Computed values

r²SCAN-D4//ωB97X-D3(BJ) run on the gas-phase ion-pair formation e⁻ + BOF2 → BOF⁺ + F⁻ + e⁻ (remark: not checked against measurements) finished: 0 K thermochemical limit for the reaction = 12.92 eV
CCSD(T)//ωB97X-D3(BJ) run on the gas-phase dissociative ionization e⁻ + SiH2MeCl → SiH2Me + Cl⁺ + 2 e⁻ (remark: not checked against measurements) finished: 0 K thermochemical limit for the reaction = 17.68 eV
B2GP-PLYP-D3(BJ)//ωB97X-D3(BJ) run on gas-phase dissociative ionization e⁻ + InMe(SH) → In(SH)⁺ + CH3 + 2 e⁻ (remark: not checked against measurements) finished: 0 K thermochemical limit for the reaction = 9.24 eV
B2GP-PLYP-D3(BJ)//ωB97X-D3(BJ) run on the gas-phase dissociative electron attachment e⁻ + NbF5(CO) → NbF4(CO) + F⁻ (remark: not checked against measurements) finished: 0 K thermochemical limit for the reaction = 1.93 eV
ωB97M-V//ωB97X-D3(BJ) run on e + WF(OH) → F + W(OH)+ + 2e (dissociative ionization, gas phase) (remark: not checked against measurements; a ground state's spin is unsure) finished: 0 K thermochemical limit for the reaction = 13.90 eV
B2GP-PLYP-D3(BJ)//ωB97X-D3(BJ) run on gas-phase electron-impact dissociative ionization e + W(CO)₅(N₂) → W(CO)₄(N₂)⁺ + CO + 2e (remark: not checked against measurements) finished: 0 K thermochemical limit for the reaction = 10.22 eV
PBE0-D3(BJ)//ωB97X-D3(BJ) run on gas-phase dissociative ionization e⁻ + LuMe2 → LuMe⁺ + CH3 + 2 e⁻ (remark: not checked against measurements) finished: 0 K thermochemical limit for the reaction = 8.57 eV
r²SCAN-D4//ωB97X-D3(BJ) run on gas-phase DEA reaction TaH₃ + e⁻ → TaH₂⁻ + H (remark: not checked against measurements; a ground state's spin is unsure) finished: 0 K thermochemical limit for the reaction = 2.34 eV
PBE0-D3(BJ)//ωB97X-D3(BJ) run on gas-phase dissociative electron attachment e⁻ + AlH2(nPr) → AlH(nPr) + H⁻ (remark: not checked against measurements) finished: 0 K thermochemical limit for the reaction = 2.79 eV
PBE0-D3(BJ)//ωB97X-D3(BJ) run on gas-phase dissociative ionization e⁻ + mmp → CH3OCH2C(CH3)2⁺ + O + 2 e⁻, parent molecule: 1-methoxy-2-methyl-2-propoxyl radical (remark: not checked against measurements) finished: 0 K thermochemical limit for the reaction = 10.54 eV
ωB97M-V//ωB97X-D3(BJ) run on gas-phase ion-pair formation e⁻ + Pt(MeCp)Me3 → Pt(MeCp)Me2⁺ + CH3⁻ + e⁻ (remark: not checked against measurements) finished: 0 K thermochemical limit for the reaction = 8.90 eV
CCSD(T)//ωB97X-D3(BJ) run on gas-phase dissociative electron attachment e⁻ + GaH3(PMe3) → GaH3⁻ + PMe3 (remark: not checked against measurements) finished: 0 K thermochemical limit for the reaction = 0.71 eV
CCSD(T)//ωB97X-D3(BJ) run on gas-phase dissociative ionization e⁻ + SnMe2(NH2) → SnMe(NH2) + CH3⁺ + 2 e⁻ (remark: not checked against measurements) finished: 0 K thermochemical limit for the reaction = 11.00 eV
CCSD(T)//ωB97X-D3(BJ) run on the gas-phase dissociative ionization e⁻ + MoOCl(OH) → MoCl(OH) + O⁺ + 2 e⁻ (remark: not checked against measurements; some of this molecule's thresholds have a large triples correction) finished: 0 K thermochemical limit for the reaction = 20.32 eV
r²SCAN-D4//ωB97X-D3(BJ) run on the gas-phase ion-pair formation e⁻ + MoCl4I → MoCl3I⁺ + Cl⁻ + e⁻ (remark: not checked against measurements) finished: 0 K thermochemical limit for the reaction = 6.86 eV
r²SCAN-D4//ωB97X-D3(BJ) run on gas-phase DEA reaction COBr₂ + e⁻ → CBr₂ + O⁻ (remark: not checked against measurements) finished: 0 K thermochemical limit for the reaction = 5.90 eV